Calculated properties

Q: What does PET-MAD-S 1.6 (machine-learned potential) give for TiTaRe2Mo4 in R-3m?
A: The volume is 15.6 Å³ per atom.

Q: What does r2SCAN+D3(BJ)-ATM give for TiPtAl2 in No. 225?
A: The magnetic moment is 0.56 μB per atom.

Task: estimate the r2SCAN+rVV10 result for Cu2MnSiSe4 in No. 121 (+0.8% biaxial strain in the (001) plane).
Answer: magnetic moment 0.62 μB per atom

Q: What does WC give for SnS in No. 225 (on the lattice of ZnS) (remark: without LO-TO splitting)?
A: The highest zone-center phonon is 284 cm⁻¹.

Q: What does r²SCAN give for Rb3GaH6 in Fm-3m?
A: The volume is 17.2 Å³ per atom.

Q: What does PET-MAD-S 1.6 (machine-learned potential) give for LiAgAl2S4 in No. 82 (remark: without LO-TO splitting)?
A: The highest zone-center phonon is 433 cm⁻¹.

Q: What does r²SCAN give for ThO2 in Fm-3m (at 12 GPa)?
A: The lattice constant a is 5.504 Å, the density is 10.52 g/cm³, the mean distance to the nearest neighbour is 2.383 Å, the shortest distance from Th to its first shell of neighbours is 2.383 Å, the longest distance from Th to its first shell of neighbours is 2.383 Å and the change in volume is -5.201 %.
In experiments on ThO2 (face-centred cubic, Fm-3m) at ambient pressure, the density is 10 g/cm³. In experiments on ThO2 (fluorite, Fm-3m) at ambient pressure, a = 5.599 Å (powder, 293 K, X-ray diffraction).

Task: estimate the GGA-PBEsol result for ZrTi2CuO in No. 140.
Answer: lowest optical phonon at the zone centre (negative if imaginary) 60.03 cm⁻¹, resistivity from phonons at 300 K (in the basal plane) 77.83 μΩ cm, resistivity from phonons at 300 K (along c) 55.56 μΩ cm, electron-phonon coupling constant λ 0.458 and electrons' mean free path at 300 K 2.427 nm